Simulation summary

Within r2SCAN+rVV10 with HSE06 band edges, orthorhombic K2S3(100) on an orthorhombic Ca2Si(001) substrate is found to have a barrier height for holes going from K2S3 to Ca2Si of -1.72 eV and a barrier height for electrons going from Ca2Si to K2S3 of -0.0303 eV.

tetragonal PbTiO3(100) on a cubic BaSnO3(110) substrate was studied in r2SCAN+rVV10 with HSE06 band edges, where its barrier height for holes going from PbTiO3 to BaSnO3 equals 0.863 eV and its barrier height for electrons going from BaSnO3 to PbTiO3 equals 1.14 eV.

rhombohedral AlF3(10-14) on a cubic Ge(110) substrate was studied in r2SCAN+rVV10 with HSE06 band edges, where its barrier height for holes going from AlF3 to Ge equals -7.62 eV and its barrier height for electrons going from Ge to AlF3 equals 2.45 eV.

Within r2SCAN+rVV10 with HSE06 band edges, SiO2(100) (P4_12_12) on a cubic Ge(110) substrate is found to have a barrier height for holes going from SiO2 to Ge of -4.18 eV and a barrier height for electrons going from Ge to SiO2 of 2.71 eV.

Within r2SCAN+rVV10 with HSE06 band edges, orthorhombic CaSc2O4(001) on a cubic InSb(110) substrate is found to have a barrier height for holes going from CaSc2O4 to InSb of -2.76 eV and a barrier height for electrons going from InSb to CaSc2O4 of 2.35 eV.

Within r2SCAN+rVV10 with HSE06 band edges, tetragonal Ca4Bi2O(001) on a hexagonal ZnO(10-10) substrate is found to have a barrier height for holes going from Ca4Bi2O to ZnO of 3.09 eV and a barrier height for electrons going from ZnO to Ca4Bi2O of 1.50 eV.

Within r2SCAN+rVV10 with HSE06 band edges, P2/c ScTaO4(010) on R-3c AlF3(01-12) is found to have a barrier height for holes going from ScTaO4 to AlF3 of 2.33 eV and a barrier height for electrons going from AlF3 to ScTaO4 of -2.62 eV.

I4/mmm Sr3Ti2O7(001) on Fm-3m KCl(100) was studied in r2SCAN+rVV10 with HSE06 band edges, where its barrier height for holes going from Sr3Ti2O7 to KCl equals 2.30 eV and its barrier height for electrons going from KCl to Sr3Ti2O7 equals -0.840 eV.